## PdAuZn (I4mm, tetragonal), under biaxial strain of +2.25% in the (001) plane
PET-OMAD-S (machine-learned potential) results
cell volume per atom: 14.9 A^3/atom

## W₅Ag (Cmmm, orthorhombic), under biaxial strain of +2% in the (001) plane
MACE-MPA-0 (machine-learned potential) results
remark: without LO-TO splitting
maximum zone-center phonon frequency (no LO-TO splitting): 157 cm⁻¹

## Cr₂In (I4/mmm, tetragonal)
PET-OMat-S (machine-learned potential) results
bulk modulus: 85 GPa

## MgInAlSeS3 (P1)
r2SCAN results
relative permittivity εr (electronic contribution, averaged over directions): 4.678
polarization-averaged long-wavelength refractive index: 2.163

## TiMoCu (P4/nmm), -0.75% biaxial strain in the (100) plane
PET-MAD-S 1.6 (machine-learned potential) results
total energy per atom referenced to zero strain: 1.188 meV/atom
average in-plane stress (tensile positive): -1.740 GPa

## AgMnO₂ (C2/m, monoclinic), under biaxial strain of -1% in the (100) plane
PBEsol results
remark: not the ground state
mean density of states in a window of roughly ±0.2 eV centred on EF: 0.151 states/eV per atom
⟨vF⟩: 2.114 10⁵ m/s
spin polarization around the Fermi energy: 17.07 %
highest spin magnetic moment among all atomic sites: 3.296 Bohr magnetons
total energy per atom referenced to zero strain: 1.403 meV/atom
average in-plane stress (tensile positive): -1.984 GPa

## Al3InS4Se2 (Cm)
PBEsol results
G_VRH: 16.20 GPa
Hill-averaged Young's modulus: 40.11 GPa
max. Γ phonon freq. (computed cell): 477.5 cm⁻¹
In₂S₂Se–Al₂S₂Se mixing energy (I41md endmembers as reference): -2.514 meV/atom
Poisson's ratio from the Hill-averaged bulk and shear moduli: 0.238
longitudinal sound speed in the polycrystalline material: 3.874 km s⁻¹

## B2NP (Pmn21)
MACE-MPA-0 (machine-learned potential) results
ΔHf: -0.30 eV/atom

## ScAuTe₂ (R3m, rhombohedral)
PBEsol results
mean density of states in a window of roughly ±0.2 eV centred on EF: 0.159 states/eV per atom
⟨vF⟩: 3.315 10⁵ m/s

## PdCu₄Sb (F-43m, cubic), shear strain of +1.12% between the [001] and [110] directions
r2SCAN results
mean NN distance: 2.571 Å
minimum first-shell coordination distance d_min of Sb: 2.858 Å
longest Sb–X distance (X = first-shell neighbor): 3.016 Å

## K4InIBr4 (I4/m)
PET-MAD-S 1.6+D3(BJ) (machine-learned potential) results
θD from the mean sound velocity: 154.9 K

## Sr₂MnSnO₆ (I4/m, tetragonal), under biaxial strain of +1.2% in the (001) plane
AK13 results
highest spin magnetic moment among all atomic sites: 2.913 Bohr magnetons

## LiGaSeS (I2₁2₁2₁, orthorhombic)
r2SCAN results
lowest q = 0 optical phonon frequency ν_opt (minus sign if imaginary): 90.69 cm⁻¹
relative permittivity εr (electronic contribution, averaged over directions): 4.967
polarization-averaged long-wavelength refractive index: 2.229

## Mg3ZnO4 (P4/mmm)
TM results
cell volume per atom: 9.5 A^3/atom

## SbSO (I4/mmm, tetragonal), ε_[110] = +1%, uniaxial
r²SCAN+D3(BJ)-ATM+SOC results
cell volume per atom: 17.4 A^3/atom

## TaMnCrS₆ (Cm, monoclinic)
r2SCAN results
highest spin magnetic moment among all atomic sites: 3.160 Bohr magnetons

## Ba4SbP (Cmcm)
LDA results
remark: doubtful: it includes the strain energy of another functional's geometry
ΔHf: -0.84 eV/atom

## InAl₅As₃P₃ (P3m1, trigonal), under biaxial strain of -3% in the (0001) plane
PET-OMAD-S (machine-learned potential) results
total energy per atom referenced to zero strain: 20.20 meV/atom
average in-plane stress (tensile positive): -5.002 GPa

## K₃WO₃F₃ (R3, rhombohedral)
r²SCAN+D3(BJ) results
electron effective mass: 2.87 m_e

## InGa₃N₄ (P-4m2, tetragonal)
r2SCAN results
ΔHf: -0.47 eV/atom

## Cu₄Zn₂Al (I4/mmm, tetragonal)
vdW-DF-cx results
cell volume per atom: 13.7 A^3/atom

## MgCeCo₂P₂ (P-3m1, trigonal)
SevenNet-l3i5 (machine-learned potential) results
C44: 58.75 GPa
Poisson's ratio from the Hill-averaged bulk and shear moduli: 0.321
longitudinal sound speed in the polycrystalline material: 5.632 km s⁻¹
polycrystalline transverse sound velocity: 2.894 km s⁻¹
θD from the mean sound velocity: 392.2 K

## Fe₃Cu (I4/mmm, tetragonal)
HSE06 results
remark: without LO-TO splitting
maximum zone-center phonon frequency (no LO-TO splitting): 289 cm⁻¹

## IrNi (Pmmn, orthorhombic)
PBEsol results
bulk modulus: 306 GPa